First-principles data

LaCu2F6 in No. 12, (010) facet, 4.1 Å film by DFT (PBEsol) -> work function φ 5.47 eV
TaWSSe3 in No. 156, Sc-on-W substitution (Sc_{W}) (next to 6 Se), 1 in 6 by MS-B86bl (remark: doubtful: it includes the strain energy of another functional's geometry) -> substitution energy E_sub -0.73 eV
V4NiGa in No. 65, (010) facet, 18.6 Å film by r2SCAN meta-GGA -> average distance from each atom to its closest neighbor 2.509 Å, slab thickness d between the centres of the outermost atoms 16.73 Å, shortest interatomic contact 2.501 Å
Ta2NbSiC4 in No. 156 by HSE06 hybrid DFT -> electronic DOS in a window of about ±0.2 eV centered on the Fermi energy 0.388 states/eV per atom
LaPt3Sb in I4mm by DFT (PBEsol) -> electronic DOS in a window of about ±0.2 eV centered on the Fermi energy 0.505 states/eV per atom, G_VRH 44.43 GPa, aggregate Young's modulus Y (VRH) 120.7 GPa, elastic constant C11 176.2 GPa, elastic constant C12 115.7 GPa, elastic constant C13 119.1 GPa
YAgSi in No. 62 by HSEsol -> calculated energy gap 0.00 eV
Ti4Rh8NiPd3 in No. 139 by BEEF-vdW (remark: doubtful: it includes the strain energy of another functional's geometry) -> energy of mixing ΔE_mix (reference states: TiRh2Ni and TiRh2Pd, both in space group P4/mmm) 2.547 meV per atom
ScHfZr2 in No. 62, Ti-on-Zr substitution (Ti_{Zr}) (site 2 of 2), 1 in 16 by r2SCAN meta-GGA -> electronic DOS in a window of about ±0.4 eV centered on the Fermi energy 0.937 states/eV per atom
Ca4PdIn in No. 15, (001) facet, 5.6 Å film by r²SCAN+SOC (remark: doubtful: it includes the strain energy of another functional's geometry) -> specific surface energy 0.60 J/m^2
Sr2B2S5 in No. 1, Sb-on-S substitution (Sb_{S}) (site 5 of 5), 1 in 20 by DFT (PBEsol) -> substitution energy E_sub 3.40 eV
Zr2CoSi2 in No. 12, (010) facet, 7.7 Å film by DFT (PBEsol) -> calculated energy gap 0.00 eV
ZrTa3Nb4 in No. 123, Hf-on-Zr substitution (Hf_{Zr}), 1 in 4 by HSE06 hybrid DFT (remark: doubtful: it includes the strain energy of another functional's geometry) -> substitution energy E_sub -0.07 eV
Ca2ZrPt3Ge4 in No. 115, neutral Pt vacancy (V_{Pt}) (5-fold site), 30-atom cell, from the pure elements by r²SCAN+SOC -> formation enthalpy 1.94 eV
Au5Ag6In3 in P3m1 by optPBE-vdW -> electronic DOS in a window of about ±0.4 eV centered on the Fermi energy 0.295 states/eV per atom
FeCoAs4 in No. 10, neutral Co vacancy (V_{Co}), 24-atom cell by DFT (PBEsol) -> mean radial displacement of the defect's first coordination shell (positive outward) -0.044 Å, largest atomic shift in the host crystal 0.113 Å
Fr2Te3 in No. 36, (110) facet, 13.9 Å film by HSE12 -> E_vac − E_CBM 2.69 eV
RuNiCuAl2 in I4mm, (100) surface, 7.4 Å film by LDA (VWN) (remark: doubtful: it includes the strain energy of another functional's geometry) -> specific surface energy 2.66 J/m^2
Ca4ZnO5 in No. 79, (110) facet, 10.4 Å film by HSE06 hybrid DFT -> specific surface energy 1.21 J/m^2
Mg2CdHg5Se2Te6 in No. 1 by HSE06 hybrid DFT -> calculated energy gap 0.61 eV
Rh5Ge2Si in No. 55, Ga-on-Si substitution (Ga_{Si}), 1 in 4 by vdW-DF2 -> electronic DOS in a window of about ±0.4 eV centered on the Fermi energy 0.533 states/eV per atom
Ti5MoRu4 in P4/mmm by optPBE-vdW -> electronic DOS in a window of about ±0.2 eV centered on the Fermi energy 0.556 states/eV per atom
Ti7Cu3Al4 in No. 99 by HSE06 hybrid DFT -> E_form -0.24 eV atom⁻¹
In2Al in No. 15, (001) facet, 8.9 Å film by r²SCAN+D3(BJ)-ATM+SOC (remark: doubtful) -> electronic DOS in a window of about ±0.2 eV centered on the Fermi energy 0.379 states/eV per atom
La2W2O9 in No. 2, Ag-on-W substitution (Ag_{W}) (5-fold site), 1 in 4 by DFT (PBEsol) -> net spin magnetisation per cell 1 Bohr magnetons, highest spin magnetic moment among all atomic sites 0.438 Bohr magnetons
Nb3Au2 in No. 139, Zn-on-Au substitution (Zn_{Au}), 1 in 10 by SOGGA -> electronic DOS in a window of about ±0.4 eV centered on the Fermi energy 0.633 states/eV per atom
Cu4Al3 in R-3, neutral Al-on-Cu antisite (next to 6 Al and 8 Cu), 28-atom cell, Cu-rich by PET-MAD-S 1.6 (machine-learned potential) -> formation enthalpy 0.77 eV
ZrCuSn in No. 62, (010) facet, 8.6 Å film by OFR2 -> electronic DOS in a window of about ±0.2 eV centered on the Fermi energy 0.659 states/eV per atom
Pd8AuZn2 in No. 71, Cd-on-Zn substitution (Cd_{Zn}), 1 in 6 by DFT (PBEsol) -> unit-cell parameter a 4.080 Å, b lattice parameter 6.849 Å, lattice parameter c 11.91 Å, average distance from the dopant site to its 10 nearest neighbors 2.699 Å, ΔV/V (per-atom volumes) 1.294 %
In2Ga3PSb4 in R3m, (11-20) surface, 6.5 Å film by PET-OMat-S (machine-learned potential) -> specific surface energy 0.35 J/m^2
Ag2MoBr6, neutral Ag vacancy (V_{Ag}) in a sheet, 36-atom cell by HSE03 -> net spin magnetisation per cell 7 Bohr magnetons, highest spin magnetic moment among all atomic sites 1.856 Bohr magnetons
BaSrPt in No. 216, (110) facet, 15.8 Å film by sX-LDA (remark: doubtful: it includes the strain energy of another functional's geometry) -> specific surface energy 0.48 J/m^2
MgTi4N5 in Immm by HISS -> calculated energy gap 0.00 eV